crystal; system; method; remark; result
SiO2(101) in the α-cristobalite phase functionalized with Si-H groups at 4.9 nm⁻²; reaction MoOCl4 → MoOCl4* (with its Mo=O added across a bond of the surface's Si, which opens), 1.63 nm² cell; r²SCAN+rVV10; this method missed its lab check on barriers; "activation barrier relative to the adsorbed state 1.51 eV; E_TS − E(separated reactants) 1.01 eV"
Ge(001)-(2×1):H; "reaction BCl3(g) + H* → BCl2* + HCl(g) (exchange with a surface group; the two bonds swap partners) at a surface Ge atom, 2.56 nm² cell"; RPBE//r²SCAN+rVV10; not checked against measurements; "E_a from the adsorbed state 1.28 eV; saddle-point energy relative to the separated reactants 1.76 eV; activation energy of the reverse reaction starting from the adsorbed products 0.86 eV; overall activation energy, largest rise from any state to a later one, with desorption included 1.76 eV"
OH- and NH-terminated β-Si3N4(0001) (6.0 OH/nm², 6.0 NH/nm²); reaction O-H* + Hf(MeCp)2Me2 → O-Hf(MeCp)Me2* + MeCpH (Hf(MeCp)2Me2 = dimethylbis(methylcyclopentadienyl)hafnium), 1.50 nm² cell; ωB97M-V//r²SCAN+rVV10; "r2SCAN+rVV10 missed its lab check on barriers; a lower path may exist; the slab has a lower form"; "activation barrier relative to the adsorbed state 1.84 eV; E_TS − E(separated reactants) 0.95 eV"
Si(111), with one Br on each top Si atom; etch step (*Si)3SiBr + HF(g) → (*Si)3SiF + HBr(g) (HF replacing Br), 1.15 nm² cell; HSE06-D3(BJ)//r²SCAN+rVV10; "r2SCAN+rVV10 missed its lab check on barriers; a higher saddle may lie on the way"; "E_a (from the adsorbed state) 1.89 eV; relative TS energy (separated reactants = 0) 1.72 eV; reverse barrier height measured from the adsorbed product state 1.96 eV"
F-covered TiN(111) with all sites of the next N plane occupied by F; reaction Mo(CO)6 → Mo(CO)5* + CO, 0.93 nm² cell; rev-vdW-DF2//r²SCAN+rVV10; "r2SCAN+rVV10 missed its lab check on barriers; the saddle may be that of another motion"; "activation barrier relative to the adsorbed state 1.61 eV; E_TS − E(separated reactants) 1.30 eV"
Ru (0001), bare; "reaction CHO2* + H2O → HCOOH + OH* at a full inhibitor layer of HCOOH (bound by HCOOH → CHO2* + ½ H2; 7.6 per nm²), 1.57 nm² cell"; r²SCAN+rVV10; this method missed its lab check on layers' densities and losses; "activation barrier relative to the adsorbed state 1.90 eV; E_TS − E(separated reactants) 0.80 eV"
OH-terminated amorphous HfO2 (6.7 OH nm⁻²); "reaction Hf(NEtMe)4 → HfC12H32N4(H)* (in which the surface's O-H bond parts, with what it took from the surface in brackets; Hf(NEtMe)4 = tetrakis(ethylmethylamido)hafnium) at a full inhibitor layer of acetylacetone (enol) (bound by Hacac + OH* → C5H7O2* + H2O; 3.3 per nm²), less one molecule per cell,, 1.19 nm² cell"; optB88-vdW//r²SCAN+rVV10; "not checked against measurements; crowded by its periodic images; one patch of a glass that a learned potential made"; activation barrier relative to the adsorbed state 1.16 eV
Mo (110), bare; "reaction SiMe2(nOct)(NMe2) → C12H28NSi* + H* (by C-H scission; SiMe2(nOct)(NMe2) = (dimethylamino)dimethyl(octyl)silane), 1.54 nm² cell"; optB88-vdW//r²SCAN+rVV10; "r2SCAN+rVV10 missed its lab check on barriers; crowded by its periodic images"; "activation barrier relative to the adsorbed state 0.56 eV; E_TS − E(separated reactants) -1.44 eV"
clean Si(001) 2×1 surface terminated by two atomic layers of Ge; reaction BH3(g) → BH2* + H* (dissociative adsorption) at the two atoms of one dimer (bare Ge and bare Ge), 2.36 nm² cell; rev-vdW-DF2//r²SCAN+rVV10; r2SCAN+rVV10 missed its lab check on barriers; "E_a from the adsorbed state 0.18 eV; saddle-point energy relative to the separated reactants -0.98 eV; reverse activation barrier E_a(rev) 0.20 eV"
Cu (111), bare; reaction SiMe3Cl → SiMe3* + Cl* (SiMe3Cl = chlorotrimethylsilane), 0.88 nm² cell; optB88-vdW//r²SCAN+rVV10; r2SCAN+rVV10 missed its lab check on barriers; "activation barrier relative to the adsorbed state 1.07 eV; E_TS − E(separated reactants) 0.53 eV"
clean InP(110); "reaction Ga(CH3)3(g) → Ga(CH3)2* + CH3* (dissociative adsorption; Ga(CH3)2 goes to the P atom and CH3 to the In atom) at two bonded surface atoms (bare In and bare P), 1.47 nm² cell"; HSE06-D3(BJ)//r²SCAN+rVV10; r2SCAN+rVV10 missed its lab check on barriers; "activation energy E_a measured from the adsorbed state 0.38 eV; relative energy of the TS (separated reactants = 0) -0.97 eV; reverse activation barrier E_a,r 0.48 eV"
amorphous TiO2 with 4.1 OH per nm²; "reaction O-H* + HfCp2Cl2 → O-Hf(C5H5)Cl2* + CpH (with further changes of bonds; HfCp2Cl2 = dichlorobis(cyclopentadienyl)hafnium), 1.46 nm² cell"; HSE06-D3(BJ)//r²SCAN+rVV10; "r2SCAN+rVV10 missed its lab check on barriers; one patch of a glass that a learned potential made"; "activation barrier relative to the adsorbed state 0.82 eV; E_TS − E(separated reactants) -0.84 eV"
surface-fluorinated α-Al2O3(0001), 15.3 F nm⁻²; ligand transfer F* + Al(CH3)3 → CH3* + AlF(CH3)2, which hands CH3 to a top Al atom (originally bonded to 3 O and 3 F), 1.37 nm² cell; rev-vdW-DF2//r²SCAN+rVV10; "r2SCAN+rVV10 missed its lab check on barriers; a surface atom is also pulled from its site"; "E_a from the adsorbed state 1.39 eV; transition-state energy vs. reactants at infinite separation 1.04 eV; E_a,rev (from the adsorbed products) 0.84 eV"
W (110), bare; "reaction CH3S* → CH3* + S* at a full inhibitor layer of methanethiol (bound by MeSH → CH3S* + ½ H2; 8.1 per nm²), 1.48 nm² cell"; rev-vdW-DF2//r²SCAN+rVV10; "r2SCAN+rVV10 missed its lab check on layers' densities and losses; a higher saddle may lie on the way; other bonds change too"; activation energy (E_act) 0.83 eV
otherwise H-covered 4H-SiC(0001) with bilayer steps; "reaction C3H8(g) → CH(CH3)2* + H* (dissociative adsorption; CH(CH3)2 goes to the Si atom and H to the C atom) at an atom of a step's edge and a top atom bonded to it (bare C and bare Si), 2.62 nm² cell"; rev-vdW-DF2//r²SCAN+rVV10; r2SCAN+rVV10 missed its lab check on barriers; "E_a from the adsorbed state 1.17 eV; saddle-point energy relative to the separated reactants 0.79 eV; reverse activation barrier E_a(rev) 3.35 eV; overall reaction barrier, maximum energy rise from any state to a subsequent state 1.17 eV"